At the DD-RSH-CAM with spin-orbit coupling level, Ba2CdSeO6 in Fm-3m, No. 225 shows a theoretical band gap of 2.8 eV.
According to DFT-r2SCAN, Ba2Zr2Al7 in P-3m1 has an energy of formation of -0.4 eV/atom.
At the DFT-r2SCAN level, MnZn5In11AlSn6Sb24 in P1, No. 1 shows a largest atomic moment of 4.29 μB, a magnetisation of 0.00 T and a lead of parallel spins over the best other order of -3 meV per magnetic atom.
According to DFT-PBEsol, RbPd2 in Fd-3m, No. 227 has a theoretical band gap of 0.0 eV.
At the DFT-r2SCAN level, CsCo2Al9 in P6/mmm, No. 191 shows an energy of formation of -0.3 eV/atom.
According to DFT-r2SCAN, Ca8Sn2Te9 in P-3m1, No. 164 has an energy of formation of -1.6 eV/atom.
According to r2SCAN+rVV10, 1T-MoS2 has a net moment of 0.0 μB/atom.
According to DFT-HSE06, GeSi35C36 in P3m1 has a theoretical band gap of 2.4 eV.
According to DFT-r2SCAN, the NbP (11-24) surface in P63/mmc, No. 194 has a work function of 4.4 eV.
According to DFT-r2SCAN, Y3Cu2Al9 in Immm, No. 71 has a bulk modulus of 89 GPa.
At the the study of adsorption in BEEF-vdW (on RPBE's structures) level, the Rh2AgSn (110) surface in Fm-3m, No. 225 (slab: large) shows a spread of the adsorption energy of H2O over BEEF-vdW's ensemble of 0.16 eV, a spread of the adsorption energy of NH3 over BEEF-vdW's ensemble of 0.20 eV and a spread of the adsorption energy of H2O less that of NH3 over BEEF-vdW's ensemble of 0.08 eV.
At the r2SCAN+rVV10 level, FeZrTe in F-43m shows a bulk modulus of 152 GPa.